According to HSE06-D3(BJ)//r2SCAN+rVV10, the etch step (*O)SiF3 + HF(g) → *OH + SiF4(g) (HF breaking the last Si-O back bond; once the site has reacted with 1 HF) on α-quartz SiO2(0001) with 9.7 F per nm² (1.44 nm² cell) (remark: one edge is a state of the slab's back) has a calculated gap of the thin slab with its surface states (before the step) of 7.74 eV, a highest occupied level of the slab (before the step, relative to vacuum) of -10.19 eV, a lowest unoccupied level of the slab (before the step, relative to vacuum) of -2.46 eV, a calculated gap of the thin slab with its surface states (at the transition state) of 7.70 eV, a calculated gap of the thin slab with its surface states (after the step, with any gaseous product gone) of 7.43 eV and a highest occupied level of the slab (after the step, with any gaseous product gone, relative to vacuum) of -9.87 eV.